First-principles data

| compound | space group | system | theory | remark | result |
|---|---|---|---|---|---|
| ordered In0.125Ga0.625Al0.25N | C222, no. 21 | neutral antisite Ga on the Al sublattice, 32 atoms per supercell | HSE | - | theoretical widest gap near the Fermi level 2.935 eV; theoretical gap between filled and empty levels 2.935 eV |
| Cu1 F6 Si1 | P-1, no. 2 | - | HSE | doubtful | theoretical widest gap near the Fermi level 4.806 eV |
| Ge | P4_32_12, no. 96 | substitutional Ta atom (site 2 of 2), Ta doping level: 4.17% | HSE | - | theoretical widest gap near the Fermi level 0.270 eV; theoretical gap between filled and empty levels 0.000 eV |
| Ca3Mg2Cu2As4 | P-3m1 | Ag substituting for Cu, 1 in 6 | HSE | - | theoretical widest gap near the Fermi level 0.905 eV; theoretical gap between filled and empty levels 0.905 eV |
| K3 Nb2 O9 Ta1 | Pm, no. 6 | Ba-on-K substitution (site 3 of 3), 1 out of 6 | HSE | - | theoretical widest gap near the Fermi level 2.637 eV; theoretical gap between filled and empty levels 0.000 eV |
| Y2Cu2O5 | Pnma | Ag substituting for Cu (4-fold site), 1 in 8 | GGA-PBEsol | - | theoretical widest gap near the Fermi level 2.127 eV; theoretical gap between filled and empty levels 0.000 eV |
| C1 O3 Sr1 | Ama2, no. 40 | Ge-on-C substitution, 1 out of 6 | HSE | doubtful: the cell isn't fully relaxed | theoretical widest gap near the Fermi level 5.694 eV; theoretical gap between filled and empty levels 5.694 eV |
| ordered In0.25Ga0.5Al0.25Sb | I-4, no. 82 | Ge-on-Al substitution, 1 out of 4 | HSE | - | theoretical widest gap near the Fermi level 0.321 eV; theoretical gap between filled and empty levels 0.000 eV |